DFT results

Q: What does r2SCAN give for Ti₃HfN₄ [Pm3̄m, No. 221]?
A: The bulk modulus K is 290 GPa.